Within HISS, the (001) orthorhombic Ag2SeO4 surface (space group No. 70) (6.3-Å-thick slab) is found to have a calculated minimum direct energy gap of 4.042 eV.
The (100) surface of Y3Ge2 (space group P4/mbm) (3.8 Å film) was studied in HISS (remark: doubtful: it includes the strain energy of another functional's geometry), where its surface energy per unit area equals 1.5 J/m².
Within PBEsol+SOC, Cu substituting for Mo in ZrMo2O8 (space group P-3m1) (25% Cu) (remark: doubtful: the moment doesn't fit the electron count, so bands are partly filled on this k-mesh) is found to have a net spin magnetization integrated over the cell of 3.22 μ_B, a highest spin magnetic moment among all atomic sites of 0.824 μ_B and a magnitude of the largest atomic orbital magnetic moment of 0.063 μ_B.
Within r²SCAN+rVV10, a neutral Mg interstitial in Mg5Rh4In (space group P4/mmm) (40-atom cell, from the pure elements) (remark: doubtful: it includes the strain energy of another functional's geometry) is found to have an energy of formation of 2.9 eV.
Ti3Pt (space group Pm-3n) was studied in mBEEF, where its density of states within about 0.4 eV of the Fermi energy equals 1.208 states/eV per atom.
A slab model of the (001) surface of Pd4Au5 intermetallic (approximately 12 Å thick, {100} in cubic notation, with copper replacing the outermost gold) was studied in HSE12, where its vacuum work function equals 4.8 eV.
Within r²SCAN+SOC, the (10-10) surface of hexagonal TaAu5 intermetallic (space group No. 189) (4.3-Å-thick slab) (remark: doubtful: it includes the strain energy of another functional's geometry) is found to have a surface energy per unit area of 1.5 J/m².
Within PBEsol, the (11-20) trigonal MnPbTeO6 surface (space group No. 149) (5.1-Å-thick slab) (remark: not the ground state) is found to have an electron affinity (EA) of 5.5 eV.
the (010) monoclinic MgCd3S3Se surface (space group No. 8) (4.1-Å-thick slab) was studied in r2SCAN, where its electron affinity (EA) equals 3.6 eV.
Within r2SCAN, tetragonal CrIr4Rh2Pd intermetallic (space group No. 115) is found to have a volume per atom of 14 Å3/atom.
F substituting for O in CsZn2BO3Cl2 (space group R32) (1 in 12) was studied in r2SCAN, where its lattice parameter along the a axis equals 5.037 Å, its lattice parameter c equals 29.06 Å, its mean nearest-neighbor distance dNN of the dopant site equals 1.429 Å and its ΔV_atom/V_atom equals 2.039 %.
rhombohedral RhCo3 intermetallic (space group No. 166) was studied in PBEsol, where its density of states within about 0.4 eV of the Fermi energy equals 1.284 states/eV per atom, its electron spin polarization in an energy window around EF equals -36.93 %, its polycrystalline shear modulus in the Voigt-Reuss-Hill approximation equals 117.9 GPa, its Young's modulus (Voigt–Reuss–Hill average) equals 303.0 GPa, its second-order elastic constant C11 equals 436.2 GPa and its second-order elastic constant C12 equals 159.8 GPa.
the (010) monoclinic Sr6GeN2 surface (space group No. 12) (10.5-Å-thick slab) was studied in HSE06, where its vacuum work function equals 2.5 eV.
monoclinic IrPt7Ni2 intermetallic (space group No. 8) was studied in PBEsol, where its enthalpy of formation equals 0.0 eV per atom.
Hf2Al (space group P63/mmc) was studied in PBEsol, where its Debye characteristic temperature from elastic data equals 297.3 K.
Within MACE-MPA-0 (machine-learned potential), the (11-20) rhombohedral BaLaNO surface (space group No. 160) (11.3-Å-thick slab) is found to have a surface energy per unit area of 0.7 J/m².
A neutral missing Si atom (9-fold site) in orthorhombic magnesium scandium platinum silicide (MgScPt4Si2) (space group No. 38) (24-atom host supercell, chemical potentials taken from the elemental phases) was studied in HSE06 (remark: doubtful: it includes the strain energy of another functional's geometry), where its energy of formation equals 2.3 eV.
A (001) film of CaTiF6 (about 8 Å thick) was studied in PBEsol, where its ionisation energy equals 9.5 eV.
Within rev-vdW-DF2, the (010) surface of orthorhombic HfTiBi intermetallic (space group No. 62) (7.6-Å-thick slab) (remark: doubtful: it includes the strain energy of another functional's geometry) is found to have a surface energy per unit area of 1.6 J/m².
YP5 (space group P21/m) was studied in HSE06, where its calculated minimum direct energy gap equals 1.366 eV.
Within PBEsol, cubic Ti6PtAu intermetallic (space group No. 200) is found to have a density of states within about 0.4 eV of the Fermi energy of 1.141 states/eV per atom.
Within HSE06, Sc4C3 (space group I-43d) is found to have a calculated largest gap near EF of 1.032 eV and a calculated HOMO-LUMO gap of 1.032 eV.
tetragonal CrTiCN (space group No. 99) was studied in r2SCAN (remark: doubtful; without LO-TO splitting), where its highest optical phonon frequency at Γ equals 636 cm^-1.
Within r²SCAN+D3(BJ), the (010) surface of monoclinic lanthanum gold sulfide (LaAuS2) (space group No. 12) (11.5-Å-thick slab) is found to have a calculated band gap of 1.6 eV.
The (001) surface of monoclinic Ta3Nb8 intermetallic (space group No. 12) (12.4-Å-thick slab) was studied in PBEsol, where its density of states within about 0.2 eV of the Fermi energy equals 1.279 states/eV per atom.
The (100) surface of tetragonal Zr8Cu intermetallic (space group No. 139) (14.2-Å-thick slab) was studied in r2SCAN, where its mean nearest-neighbour distance equals 2.984 Å, its slab thickness d between the centres of the outermost atoms equals 12.41 Å and its minimum interatomic distance equals 2.641 Å.
Within r2SCAN, the (11-20) surface of rhombohedral SrMg2Pt intermetallic (space group No. 160) (11.5-Å-thick slab) is found to have a mean nearest-neighbour distance of 2.770 Å, a slab thickness d between the centres of the outermost atoms of 9.732 Å and a minimum interatomic distance of 2.556 Å.
Within PBEsol, substitutional Hf on the Zr site in cubic ZrPdNiSn intermetallic (space group No. 216) (1 of 8 replaced) is found to have a substitutional energy of 0.1 eV.
Within LDA, a two-dimensional structure of 1T-SnS2 (5 ML) is found to have an average electron effective mass of 0.38 m_0.
Within r2SCAN, a neutral missing Cr atom in rhombohedral MgFeCr3AlO8 (space group No. 160) (28-atom host supercell, chemical potentials taken from the elemental phases) (remark: not the ground state; doubtful: the run may have ended in a false, metastable or unconverged electronic or spin state) is found to have an energy of formation of 4.3 eV.
Within r2SCAN, substitutional P on the O site in orthorhombic radium palladium oxide (RaPdO2) (space group No. 63) (1 of 16 replaced) is found to have a substitutional energy of 3.1 eV.
Within r2SCAN, substitutional Bi on the Nb site (site 1 of 2) in trigonal hafnium zirconium niobium sulfide (Hf2ZrNb2S10) (space group No. 156) (1 of 6 replaced) is found to have a density of states within about 0.4 eV of the Fermi energy of 0.332 states/eV per atom.